First-principles data

At the DFT (r2SCAN) level, Y₃PtCd₂ (space group P3̄m1, trigonal) shows a mean density of states in a window of roughly ±0.2 eV centred on EF of 0.554 states/eV per atom.
At the hybrid DFT (HSE06) level, Fe₇Pt (space group Pmmm, orthorhombic) shows a mean density of states in a window of roughly ±0.2 eV centred on EF of 0.357 states/eV per atom, a spin polarization near the Fermi level of -38.14 %, a Voigt–Reuss–Hill shear modulus of 31.24 GPa, a Hill Young's modulus EH of 87.82 GPa, a maximum spin magnetic moment on a single atom of 3.305 Bohr magnetons and a νH of 0.406.
According to DFT (r2SCAN), TaNi2 (space group Cmmm) has a mean density of states in a window of roughly ±0.2 eV centred on EF of 1.115 states/eV per atom.
According to DFT-PBEsol, Hf₄N₃ (space group R3̄m, rhombohedral) ((0001) biaxial strain, ε = +3%) has a mean density of states in a window of roughly ±0.2 eV centred on EF of 0.356 states/eV per atom, a strain energy of 32.54 meV per atom and an average of the two in-plane principal stresses (tension taken as positive) of 12.62 GPa.
According to r2SCAN-L, Cu₃Mg (space group Pm3̄m, cubic) has a mean density of states in a window of roughly ±0.2 eV centred on EF of 0.311 states/eV per atom.
According to DFT (r2SCAN), ScHf₂N₃ (space group P3̄m1, trigonal) has a mean density of states in a window of roughly ±0.2 eV centred on EF of 0.243 states/eV per atom.
At the DFT (r2SCAN) level, Ta5Hf2 (space group I4/mmm) (on the lattice of Ta5Nb2) shows a mean density of states in a window of roughly ±0.2 eV centred on EF of 1.331 states/eV per atom.
According to mTASK, ScP (space group P-6m2) (+1.5% uniaxial strain along [11-20]) has a mean density of states in a window of roughly ±0.2 eV centred on EF of 0.054 states/eV per atom.
According to DFT (r2SCAN), LaY₂Co₄Pb₂ (space group C2/m, monoclinic) (cell parameters taken from LaY₂Co₄Ga₂) has a mean density of states in a window of roughly ±0.2 eV centred on EF of 0.661 states/eV per atom, a spin polarization near the Fermi level of -33.90 % and a maximum spin magnetic moment on a single atom of 1.315 Bohr magnetons.
According to rev-vdW-DF2, Hf₃SSe₃Te₂ (space group Cm, monoclinic) has a mean density of states in a window of roughly ±0.2 eV centred on EF of 0.130 states/eV per atom.
According to optPBE-vdW, W₂Cu (space group P6₃/mmc, hexagonal) (cell parameters taken from V₂Cu) has a mean density of states in a window of roughly ±0.2 eV centred on EF of 0.512 states/eV per atom.
At the TPSS level, Ti₂GeN (space group P6₃/mmc, hexagonal) (strained +6.75% in shear between [0001] and [11̄00]) shows a mean density of states in a window of roughly ±0.2 eV centred on EF of 0.536 states/eV per atom.
At the rSCAN level, Ta₂Ir₅Co (space group Amm2, orthorhombic) shows a mean density of states in a window of roughly ±0.2 eV centred on EF of 0.447 states/eV per atom.
According to LDA (VWN), Fe₂ZrSi₂ (space group I4/mmm, tetragonal) has a mean density of states in a window of roughly ±0.2 eV centred on EF of 0.801 states/eV per atom.
According to BEEF-vdW, Ba₃Zn₂Pb₂Ge₂ (space group Cm, monoclinic) has a mean density of states in a window of roughly ±0.2 eV centred on EF of 0.219 states/eV per atom.
At the DFT-PBEsol level, Ru2CuAl6 (space group C2/m) (at 5 GPa) shows a mean density of states in a window of roughly ±0.2 eV centred on EF of 0.203 states/eV per atom.
At the BEEF-vdW level, Ru₇Al₂ (space group P3̄m1, trigonal) shows a mean density of states in a window of roughly ±0.2 eV centred on EF of 0.943 states/eV per atom, a spin polarization near the Fermi level of -14.53 % and a maximum spin magnetic moment on a single atom of 1.157 Bohr magnetons.
At the PBEsol+SOC level, EuNiSnGe₂ (space group I4mm, tetragonal) shows a mean density of states in a window of roughly ±0.2 eV centred on EF of 0.783 states/eV per atom, a maximum spin magnetic moment on a single atom of 6.482 Bohr magnetons and a largest absolute orbital contribution to an atom's magnetic moment of 0.313 Bohr magnetons.
At the WC level, Sc4Ag2ZnAl (space group R-3m) shows a mean density of states in a window of roughly ±0.2 eV centred on EF of 0.935 states/eV per atom.
According to DFT-PBEsol, ScFeC2 (space group Amm2) has a mean density of states in a window of roughly ±0.2 eV centred on EF of 0.552 states/eV per atom, a mean Fermi speed of 2.276 10⁵ m/s, a spin polarization near the Fermi level of -26.35 %, a maximum spin magnetic moment on a single atom of 0.826 Bohr magnetons, a magneto-crystalline anisotropy energy per atom (positive values indicate an easy axis) of 0.005 meV per atom and a MAE per unit volume (positive for easy-axis anisotropy) of 0.075 MJ/m³.
At the vdW-DF2 level, Ti₂FeCo (space group P4/mmm, tetragonal) (cell parameters taken from Ti₂FeIr) shows a mean density of states in a window of roughly ±0.2 eV centred on EF of 0.696 states/eV per atom, a mean Fermi speed of 3.158 10⁵ m/s, a spin polarization near the Fermi level of 54.75 % and a maximum spin magnetic moment on a single atom of 0.821 Bohr magnetons.
At the vdW-DF2 level, SrScIr₂Ga₂ (space group P3̄m1, trigonal) shows a mean density of states in a window of roughly ±0.2 eV centred on EF of 0.390 states/eV per atom, a Voigt–Reuss–Hill shear modulus of 28.03 GPa, a Hill Young's modulus EH of 74.35 GPa, an elastic tensor component C11 of 136.5 GPa, an elastic tensor component C12 of 74.56 GPa and an elastic tensor component C13 of 40.70 GPa.
At the DFT-PBEsol level, LaSb (lanthanum antimonide) (space group P4/mmm, tetragonal) (remark: doubtful) shows a mean density of states in a window of roughly ±0.2 eV centred on EF of 0.488 states/eV per atom and a mean Fermi speed of 3.802 10⁵ m/s.
At the revTPSS level, HfCoC₂ (space group P4/nmm, tetragonal) shows a mean density of states in a window of roughly ±0.2 eV centred on EF of 0.444 states/eV per atom.